1. amorphous 1:2:1 indium-gallium-zinc oxide, O atom (bonded to 3 Ga; 3.28 Å from the defect) at an O vacancy holding one H (charge +1; as H on metal; the missing O was bonded to 2 Ga and 1 Zn; nearest metals Ga at 1.7 Å, Zn at 2.2 Å, Ga at 2.9 Å, Ga at 3.0 Å and Zn at 3.3 Å): LAK on r2SCAN geometries (remark: such values missed their lab check; a learned potential made the glass; includes a lasting rearrangement of the glass) ¹⁷O quadrupolar coupling constant C_Q 3.74 MHz
2. amorphous oxide of In and Zn in the atomic ratio 1:2, O atom (bonded to 2 In and 2 Zn; 2.96 Å from the defect) at an O vacancy holding one H (charge -1; as H on metal; the missing O was bonded to 4 Zn; nearest metals Zn at 1.7 Å, Zn at 1.7 Å, Zn at 1.9 Å, Zn at 2.3 Å and Zn at 3.2 Å): LAK on r2SCAN geometries (remark: such values missed their lab check; a learned potential made the glass; it may ionize in a larger cell; metals trap two of the electrons, and in HSE06 such forms are almost never as stable as charge +1) ¹⁷O quadrupolar coupling constant C_Q -2.78 MHz
3. InGaZnO4 in the amorphous phase, O atom (bonded to 3 In and 1 Ga; to 2 In and 1 Ga without the defect; 3.54 Å from the defect) at an O vacancy holding two H (charge 0; as one H on metal and a hydroxyl; the missing O was bonded to 3 In; nearest metals In at 2.0 Å, In at 2.2 Å, In at 2.3 Å, Zn at 3.0 Å and In at 3.2 Å): HSE06 on r2SCAN geometries (remark: such values missed their lab check; a learned potential made the glass; includes a lasting rearrangement of the glass) ¹⁷O quadrupolar coupling constant C_Q -2.54 MHz
4. amorphous oxide of In and Ga in the atomic ratio 1:5, O atom (bonded to 3 Ga; 3.57 Å from the defect) at an O vacancy (charge +2; the missing O was bonded to 3 Ga; nearest metals Ga at 1.4 Å, Ga at 2.2 Å, Ga at 2.4 Å, Ga at 3.4 Å and Ga at 3.5 Å): LAK on r2SCAN geometries (remark: such values missed their lab check; a learned potential made the glass; the structure isn't a minimum in HSE06; includes a lasting rearrangement of the glass) ¹⁷O quadrupolar coupling constant C_Q 5.33 MHz